According to PBEsol, Cu4In3Sn (Pmm2, orthorhombic) (under uniaxial strain of -2% in the [100] direction) has a cell volume per atom of 17.5 Å³ per atom.

At the TPSS level, BeHg3O4 (I-42m, tetragonal) (remark: doubtful: it includes the strain energy of another functional's geometry) shows a ΔHf of -0.76 eV per atom.

According to r2SCAN+rVV10, L12 TaIr3 has a calculated bandgap energy of 0.00 eV.

According to HSE06@PBE, a sheet of WTe2 (-0.75% biaxial strain in its plane) (remark: doubtful: the step to a band edge, which was taken from another method's bands, may not hold here) has an electron affinity χ of 3.11 eV.

According to r2SCAN, LaSnPd2 (P4/mmm) has a C33 of 103.2 GPa, a C44 of 7.98 GPa, a Poisson's ratio (Voigt–Reuss–Hill average) of 0.413, a speed of sound (longitudinal, polycrystalline) of 3.557 km s⁻¹, a polycrystalline transverse sound velocity of 1.368 km s⁻¹ and a Debye temperature ΘD from the average sound velocity of 166.2 K.

At the HSE06@PBE level, Cd3ZnSe4 (P3m1, trigonal) shows a calculated bandgap energy of 1.50 eV.

According to PBEsol, Cr3AlN (Pm-3m, cubic) has a Poisson's ratio (Voigt–Reuss–Hill average) of 0.302, a speed of sound (longitudinal, polycrystalline) of 8.281 km s⁻¹, a polycrystalline transverse sound velocity of 4.414 km s⁻¹ and a Debye temperature ΘD from the average sound velocity of 663.6 K.

According to PET-OMAD-S (machine-learned potential), a 2D sheet of Ge2PBr (in-plane strain: +1%, biaxial) (remark: without LO-TO splitting) has an ω_max(Γ) of 365 1/cm.